Calculated properties

ωB97X-D3(BJ) run on gas-phase reaction NH3 + Si(OH)3(Si(OH)3) → SiH(OH)3 + Si(OH)3(NH2), second reactant: a molecular model of an oxygen vacancy, which is an Si-Si bond; surface modeled: silica (remark: another of the model's groups binds in the highest saddle, which may lie too low) finished: S(TS) − ΣS(isolated starting reactants) at 298 K and 1 bar for step 1 of 2 on the singlet path = -168.2 J/(mol K), ΔZPE‡ relative to separated reactants (singlet path, step 1 of 2) = 15.4 kJ/mol
ωB97X-D3(BJ) run on metathesis reaction SiBr4 + AlH3 → SiHBr3 + AlH2Br in the gas phase finished: S(TS) − ΣS(isolated starting reactants) at 298 K and 1 bar for step 2 of 2 on the singlet path = -140.8 J/(mol K), ΔZPE‡ relative to separated reactants (singlet path, step 2 of 2) = 12.7 kJ/mol
ωB97X-D3(BJ) run on metathesis reaction BBr3 + BH3 → BHBr2 + BH2Br in the gas phase finished: S(TS) − ΣS(isolated starting reactants) at 298 K and 1 bar for step 2 of 2 on the singlet path = -129.4 J/(mol K), ΔZPE‡ relative to separated reactants (singlet path, step 2 of 2) = 10.9 kJ/mol
ωB97X-D3(BJ) run on gas-phase ligand exchange Ir(EtCp)(chd) + AlH3 → IrH(chd) + AlH2(EtCp), chd: 1,3-cyclohexadiene finished: S(TS) − ΣS(isolated starting reactants) at 298 K and 1 bar for step 1 of 2 on the singlet path = -154.9 J/(mol K), ΔZPE‡ relative to separated reactants (singlet path, step 1 of 2) = 5.4 kJ/mol
ωB97X-D3(BJ) run on gas-phase oxidative addition Mo(CH2CHCH2)Cp(CO) + H2 → MoH2(CH2CHCH2)Cp(CO) finished: S(TS) − ΣS(isolated starting reactants) at 298 K and 1 bar for step 2 of 2 on the singlet path = -124.5 J/(mol K), ΔZPE‡ relative to separated reactants (singlet path, step 2 of 2) = 13.6 kJ/mol
ωB97X-D3(BJ) run on reaction RhCl(PF3)2(g) + Si2H6(g) → Rh(SiH3)(PF3)2(g) + SiH3Cl(g) finished: S(TS) − ΣS(isolated starting reactants) at 298 K and 1 bar for step 1 of 2 on the singlet path = -181.9 J/(mol K), ΔZPE‡ relative to separated reactants (singlet path, step 1 of 2) = 4.4 kJ/mol
ωB97X-D3(BJ) run on gas-phase reaction of Mo(CO)5 with SiH4 giving the oxidative-addition product MoH(SiH3)(CO)5 finished: S(TS) − ΣS(isolated starting reactants) at 298 K and 1 bar for step 2 of 2 on the singlet path = -141.8 J/(mol K), ΔZPE‡ relative to separated reactants (singlet path, step 2 of 2) = 2.5 kJ/mol
ωB97X-D3(BJ) run on metathesis reaction NbI5 + AlH(CH3)2 → NbHI4 + Al(CH3)2I in the gas phase finished: S(TS) − ΣS(isolated starting reactants) at 298 K and 1 bar for step 2 of 2 on the singlet path = -194.6 J/(mol K), ΔZPE‡ relative to separated reactants (singlet path, step 2 of 2) = 10.8 kJ/mol